Simulation summary

Cs₃TaS₄ in No. 217 was studied in DFT-r2SCAN, where its total magnetic moment per atom equals 0.00 μB/atom.
Within DFT-r2SCAN, ScMg3 in Fm-3m is found to have a volumetric mass density of 2.19 g cm⁻³, a formation energy with respect to competing phases of -8 meV/atom, an E_coh of 2.32 eV atom⁻¹ and a DOS at EF of 0.52 per eV per atom.
Within r2SCAN+rVV10, Ca₂NiN₂ in No. 139 is found to have a volumetric mass density of 3.66 g cm⁻³ and an E_coh of 4.68 eV atom⁻¹.
CrO2 in I-42d was studied in r2SCAN+U, where its maximum atomic magnetic moment μ_max equals 1.65 Bohr magnetons, its saturation magnetisation μ_0M_s equals 0.46 T, its absolute value of the spin polarization at EF equals 100 % and its energy change from FM to the most stable non-FM ordering equals 22.2 meV per magnetic atom. When CrO2 (P42/mnm) is measured, the saturation magnetisation is 0.62 T (293 K).